At the DFT-LDA level, KBaZrNbO₆ (F-43m) (ε_biax = +1.6% in the (001) plane) shows an energy relative to the unstrained cell of 8.341 meV/atom and a mean in-plane stress, positive in tension of 6.274 GPa.
At the Stillinger-Weber (force field) level, zinc monosulfide (ZnS) (P3m1) (ε_biax = -1% in the (0001) plane) shows an energy relative to the unstrained cell of 1.447 meV/atom and a mean in-plane stress, positive in tension of -1.240 GPa.
At the DFT (PBEsol) level, Rb₄PtPdC₄ (P-3m1) (ε_biax = +3% in the (0001) plane) shows an energy relative to the unstrained cell of 7.009 meV/atom and a mean in-plane stress, positive in tension of 1.403 GPa.
At the PET-OMAD-S (machine-learned potential) level, Mg4ZnO5 (I4/m) (-2% biaxial strain in the (001) plane) shows an energy relative to the unstrained cell of 8.002 meV/atom and a mean in-plane stress, positive in tension of -7.104 GPa.
According to DFT (PBE), cubic strontium titanium trioxide (ε_biax = -1% in the (001) plane) has an energy relative to the unstrained cell of 2.960 meV/atom and a mean in-plane stress, positive in tension of -3.683 GPa.
At the DFT (PBE) level, cubic double perovskite barium yttrium niobate (uniaxial ε_[111] = +1.5%, ε_⊥ = 0) shows an energy relative to the unstrained cell of 2.061 meV/atom and a uniaxial stress, positive in tension of 3.147 GPa.
According to SevenNet-0 (machine-learned potential), ZnSiO3 (Ibam) (+1% uniaxial strain along [010]) (remark: doubtful) has an energy relative to the unstrained cell of 0.162 meV/atom and a uniaxial stress, positive in tension of 0.345 GPa.
According to PET-OMAD-S (machine-learned potential), Mg₃Zn₂O₅ (C2/m) (ε_biax = -1.6% in the (001) plane) has an energy relative to the unstrained cell of 5.305 meV/atom and a mean in-plane stress, positive in tension of -5.660 GPa.
At the rigid-ion Morse (force field) level, SrCaTi₂O₆ (Cmcm) (ε_biax = +2% in the (001) plane) shows an energy relative to the unstrained cell of 7.427 meV/atom and a mean in-plane stress, positive in tension of 4.984 GPa.
According to DFT (PBE), a sheet of boron antimonide (BSb) (-1% in-plane biaxial strain) has an energy relative to the unstrained cell of 4.839 meV/atom and a mean in-plane stress, positive in tension of -1.313 N/m.
At the rev-vdW-DF2 level, 2H-WSSe (P6₃mc) (ε_biax = -1% in the (0001) plane) shows an energy relative to the unstrained cell of 3.293 meV/atom and a mean in-plane stress, positive in tension of -2.672 GPa.
According to DFT (PBEsol), Y₂PtPdBi₂ (R3m) (sheared by +2.25% between the [11-20] and [1-100] axes) has an energy relative to the unstrained cell of 1.611 meV/atom and a shear stress of 1.008 GPa.
According to DFT (PBEsol), triiron carbide (Fe₃C) (Pnma) (ε_biax = -1.6% in the (001) plane) (remark: doubtful) has an energy relative to the unstrained cell of 5.759 meV/atom.
At the MACE-MPA-0 (machine-learned potential) level, Fe₂Co₂PtNi (Amm2) (ε_biax = -1% in the (001) plane) shows an energy relative to the unstrained cell of 0.658 meV/atom and a mean in-plane stress, positive in tension of -0.820 GPa.
At the DFT (PBE) level, perovskite-type rubidium niobate (Amm2) (ε_biax = -3% in the (001) plane) shows an energy relative to the unstrained cell of 21.65 meV/atom and a mean in-plane stress, positive in tension of -8.076 GPa.
According to DFT-LDA, stannite copper cadmium germanium selenide (I-42m) (ε_biax = -1.2% in the (001) plane) has an energy relative to the unstrained cell of 1.586 meV/atom and a mean in-plane stress, positive in tension of -0.957 GPa.